First-principles data

crystal & space group & system & functional & remark & result & lab value \\
\hline
ordered Sb$_{2}$Se$_{1.5}$S$_{1.5}$ & P2/m & - & PBE+D3(BJ) & - & volume 24.9 Å³ per atom & - \\
InGa2As3 & P3m1 & neutral As vacancy (next to 1 Ga and 3 In), 24-atom cell & DFT-PBE & - & mean outward NN displacement Δr around the defect -0.187 Å; maximum atomic displacement in the host lattice 0.376 Å & - \\
MoSTe & R3m & two-dimensional structure, 2 ML & WC & doubtful & IP 3.47 eV & - \\
Tl$_{2}$ZnI$_{3}$Cl & P2$_{1}$ & - & PET-OMAD-S (machine-learned potential) & - & incompressibility 9 GPa & - \\
CuPt-ordered InAlP2 & R3m & neutral P-on-In antisite, 28-atom cell & PBEsol0 & doubtful & calculated largest energy gap near the Fermi level 1.644 eV & Al0.5In0.5P (alloy, F-43m): smallest direct gap = 2.61 eV (film, 6e+17 carriers per cm³, p-type cladding layer in laser structure, photoreflectance) \\
PdF$_{4}$ (palladium tetrafluoride) & I4$_{1}$md & (100) surface, 13.2 Å thick layer & DFT-PBEsol & - & surface energy 0.65 J m-2 & - \\
(110)-oriented MgHg$_{2}$ surface & I4/mmm & 8.3 Å thick layer & DFT-PBEsol & - & electronic density of states near the Fermi level (within about 0.2 eV) 0.427 states/eV per atom & - \\
TiTaWMo & Cmm2 & - & EAM (force field) & - & Voigt–Reuss–Hill shear modulus 86.23 GPa; VRH-averaged elastic modulus E 226.4 GPa; polycrystalline Poisson's ratio ν (Hill average) 0.313; longitudinal sound velocity v$_{l}$ (polycrystalline) 5.001 km/s; S-wave velocity of the polycrystalline material 2.611 km/s; Θ$_{D}$ (elastic) 340.3 K & - \\
HfFe$_{2}$ & Fd-3m & point defect Ta$_\text{Hf}$, 1 in every 8 substituted & DFT-r2SCAN & - & electronic density of states near the Fermi level (within about 0.4 eV) 0.504 states/eV per atom; spin polarization ratio near the Fermi energy -0.33 %; total spin magnetic moment of the cell 29.27 μ_B; highest spin moment of any atom 2.433 μ_B & - \\
hexagonal copper monosulfide & - & point defect V$_\text{S}^{0}$ (4-fold site), in the copper-rich limit, using a cell of 36 atoms & DFT-PBEsol & - & formation energy 1.53 eV & - \\
(0001)-oriented hexagonal lanthana surface & - & 12.4 Å thick layer & MACE-MPA-0 (machine-learned potential) & - & surface energy 0.66 J m-2 & - \\
(100)-oriented rutile germania surface & P4$_{2}$/mnm & 4.4 Å thick layer & DFT (LDA) & - & IP 8.88 eV & - \\